First-principles data

Task: estimate the HSE06 result for Sr$_2$Ru$_7$O$_{18}$ (space group P$\bar{1}$).
Answer: hole effective mass along the heaviest direction 22 m_0, m*$_{DOS}$,h 8.6 m_0 and N$_V$ (300 K) 6.4e+20 per cm³

Q: What does r²SCAN give for BiSc$_4$Se$_3$ (space group Pmmm)?
A: The compression modulus is 79 GPa.

Task: estimate the GW (G0W0@r2SCAN) result for BaZn$_2$O$_3$ (space group Immm).
Answer: calculated band-gap energy 3.5 eV

Q: What does r²SCAN give for YRu$_4$P$_2$ (space group P4$_2$/mnm)?
A: The 400–700 nm absorption cross section per volume of a sphere in water in the small-particle limit is 11 μm²/μm³ and the 700–1350 nm absorption cross section per volume of a sphere in water in the small-particle limit is 3.6 μm²/μm³.

Task: estimate the r²SCAN result for Ta3W4Mo2 (space group P-3m1).
Answer: principal component of the electric field gradient at the molybdenum site 0.77 ×10²¹ V/m², electric field gradient asymmetry η at the molybdenum nucleus 0.00, magnitude of the Mo quadrupole coupling constant 0.407 MHz and highest Mo NQR frequency 0.122 MHz

Task: estimate the r²SCAN result for Ba$_4$AuZn$_3$ (space group Pmm2).
Answer: ΔE$_f$ -0.3 eV per atom

Q: What does r²SCAN give for Y$_3$AmS$_6$ (space group P2$_1$/m)?
A: The Y 4d orbital occupancy per atom is 1.7, the Am 6d orbital occupancy per atom is 1.9, the Am 5f orbital occupancy per atom is 6.4, the centre of gravity of the occupied Am 5f states with respect to the top of the valence band is -0.89 eV, the S 3p orbital occupancy per atom is 4.7 and the centre of gravity of the occupied S 3p states with respect to the top of the valence band is -2.31 eV.

Q: What does r2SCAN+rVV10 give for IrTe2Cl (space group R3m)?
A: The average Bader volume per Ir atom is 21.1 Å^3, the average Bader volume per Te atom is 28.1 Å^3 and the average Bader volume per Cl atom is 34.2 Å^3.

Task: estimate the r²SCAN result for CoAu$_2$Zn$_5$ (space group I4/mmm).
Answer: Co 3d orbital occupancy per atom 8.0, centroid of the occupied Co 3d PDOS (E$_F$ = 0) -2.52 eV, Au 5d orbital occupancy per atom 9.8, centroid of the occupied Au 5d PDOS (E$_F$ = 0) -5.21 eV, Zn 3d orbital occupancy per atom 10 and centroid of the occupied Zn 3d PDOS (E$_F$ = 0) -7.92 eV

Task: estimate the r2SCAN+rVV10 result for CaAl2Br8 (space group C2/m).
Answer: electron effective mass m* along a direction tilted 17° from the reciprocal axis a* 0.39 m_0, electron effective mass at 17° from the c axis 0.49 m_0 and effective mass of electrons along the crystallographic b axis 0.57 m_0

Q: What does r2SCAN+rVV10 give for YbCmSe$_3$ (space group Cmcm) (remark: Two compounds that might be among its lowest competing phases, Yb11Cm4Se22 (structure by analogy, space group C2/m, with 37 atoms in its primitive cell) and Yb3CmSe6 (structure by analogy, space group P2_1/m, with 20 atoms in its primitive cell), went uncalculated, so the energy above the hull may be too low; One structure of this formula that might lie lower, YbCmSe3 (structure by analogy, space group P2_1/m, with 20 atoms in its primitive cell), went uncalculated, so the energy above the hull may be too low)?
A: The ΔE$_{hull}$ is 43 meV per atom.

Task: estimate the r²SCAN result for Hf2Pt2SnGe (space group Pm).
Answer: Hf–Pt nearest-neighbor distance 2.64 Å, Pt–Ge nearest-neighbor distance 2.65 Å and Pt–Sn nearest-neighbor distance 2.71 Å

Q: What does r²SCAN give for ScNi$_2$In$_2$ (space group P$\bar{3}$m1)?
A: The N(E$_F$) is 0.34 per eV per atom.

Q: What does r²SCAN give for CaAu$_4$Ge (space group Pmma)?
A: The ΔE$_f$ is -0.4 eV per atom.

Task: estimate the HSE06 result for Al$_2$C (space group P$\bar{3}$m1).
Answer: calculated band-gap energy 0.0 eV

Task: estimate the r²SCAN result for LaYGa (space group Pnma).
Answer: principal component of the electric field gradient at the lanthanum site 9.01 ×10²¹ V/m², electric field gradient asymmetry η at the lanthanum nucleus 0.63, magnitude of the La quadrupole coupling constant 44.9 MHz, highest La NQR frequency 9.21 MHz, principal component of the electric field gradient at the yttrium site 2.47 ×10²¹ V/m² and electric field gradient asymmetry η at the yttrium nucleus 0.66

Q: What does r²SCAN give for Co2Ir (space group Cmcm)?
A: The N(E$_F$) is 0.86 per eV per atom.

Q: What does r²SCAN give for Cu$_2$InSnS$_4$ (space group I$\bar{4}$2m)?
A: The L* value is 54, the a* value is -8, the CIELAB b* is -6 and the chroma in the CIE L*a*b* colour space is 10.

Task: estimate the r²SCAN result for Na$_2$LiAu$_3$ (space group P6$_3$/mmc).
Answer: Au 5d orbital occupancy per atom 9.8 and centroid of the occupied Au 5d PDOS (E$_F$ = 0) -4.60 eV

Task: estimate the r²SCAN result for RhPd$_2$PtSn$_2$ (space group Pmc2$_1$).
Answer: N(E$_F$) 0.23 per eV per atom

Task: estimate the r2SCAN+U result for CrGeMoO6 (space group P42nm).
Answer: Mo 4d orbital occupancy per atom 3.5, centre of gravity of the occupied Mo 4d states with respect to the top of the valence band -4.30 eV, O 2p orbital occupancy per atom 4.9 and centre of gravity of the occupied O 2p states with respect to the top of the valence band -3.71 eV

Task: estimate the r2SCAN shifted to the HSE06 gap result for BaSeO$_3$ (space group Pnma).
Answer: real part of the refractive index for E ∥ a at 589 nm 1.81, refractive index at 589 nm for light polarized along b 1.88 and refractive index along the c axis at 589 nm 1.86

Q: What does r2SCAN+rVV10 give for CdBeBr$_4$ (space group P$\bar{4}$2c)?
A: The CBM effective mass is 0.33 m_0.

Q: What does r²SCAN give for LiTlHfF$_6$ (space group P$\bar{3}$1c)?
A: The effective hole mass parallel to the ab plane is 3.0 m_0 and the c-axis hole effective mass is 0.95 m_0.

Task: estimate the r²SCAN result for the Mössbauer hyperfine parameters of 193Ir in CaYIr$_2$Al (space group Imm2).
Answer: δ(Ir) relative to metallic Ir 1.42 mm/s

Task: estimate the r2SCAN with spin–orbit coupling result for Na$_3$AlS$_3$ (space group P2$_1$/c).
Answer: valence-band spin splitting 0.00 meV, spin-splitting coefficient α$_{VB}$ 0.00 eV Å, spin splitting of the conduction band 0.00 meV and conduction band spin splitting parameter α$_c$ 0.00 eV Å

Q: What does r²SCAN give for Sc$_3$InAl$_2$ (space group P4/mmm)?
A: The mean imaginary part of the interband dielectric function from 800 to 2500 nm is 28.

Task: estimate the r²SCAN result for Ag$_2$W$_2$O$_7$ (space group P$\bar{1}$).
Answer: calculated volume deformation potential of the minimum direct band gap 1.34 eV and bulk modulus (K) 55.7 GPa

Q: What does r²SCAN give for KCaCuF$_6$ (space group Imma)?
A: The ΔE$_f$ is -2.9 eV per atom.

Task: estimate the r²SCAN result for Y$_2$ReC$_2$ (space group Pnma).
Answer: reflectivity (450 nm) 43 %, reflectivity (550 nm) 40 %, reflectivity (633 nm) 41 % and reflectivity (650 nm) 42 %

Task: estimate the r²SCAN result for Rh2NiSi (space group Fm-3m).
Answer: interband ε$_2$ at 0.5 eV 57, interband ε$_2$ at 0.75 eV 39, interband ε$_2$ at 1 eV 41, interband ε$_2$ at 1.25 eV 36, interband ε$_2$ at 1.5 eV 30 and interband ε$_2$ at 2 eV 25

Q: What does r²SCAN give for AgInAs$_2$O$_7$ (space group C2/c)?
A: The Ag 4d orbital occupancy per atom is 9.9, the centre of gravity of the occupied Ag 4d states with respect to the top of the valence band is -1.04 eV, the In 5s orbital occupancy per atom is 0.5, the centre of gravity of the occupied In 5s states with respect to the top of the valence band is -6.87 eV, the In 5p orbital occupancy per atom is 0.7 and the centre of gravity of the occupied In 5p states with respect to the top of the valence band is -5.17 eV.